[DD-RSH-CAM] rhombohedral HgK₂GeI₆ [R3], Hg-site Cd, 1 in 4: calculated max. energy gap near E_F = 3.197 eV, calculated occupied-unoccupied gap = 3.197 eV
[rVV10] trigonal PtHf₂S₆ [P3̄m1]: calculated max. energy gap near E_F = 0.709 eV, calculated occupied-unoccupied gap = 0.709 eV
[HSE] orthorhombic Sc₂YN₃ [Pmmn], N-site C (next to 4 Sc and 2 Y), 2.78% C (remark: doubtful: the run may have ended in a false, metastable or unconverged electronic or spin state): calculated max. energy gap near E_F = 0.637 eV, calculated occupied-unoccupied gap = 0.000 eV, net μ_spin per cell = 0.250 μB, maximum site-projected spin moment = 0.112 μB
[r2SCAN+rVV10] tetragonal ZnCdLa₂As₂O₂ [P4̄m2], neutral O interstitial, 32-atom cell: calculated max. energy gap near E_F = 1.391 eV, calculated occupied-unoccupied gap = 1.391 eV